First-principles data

| Compound | Symmetry | Method | Electronic density of states near the Fermi level (within about 0.2 eV) [states/eV per atom] | DOS spin polarization near EF [%] | Largest single-site spin moment (m_max) [μ_B] |
|---|---|---|---|---|---|
| BaScCoO6 | P312 | r2SCAN | 0.537 | -100 | 1.582 |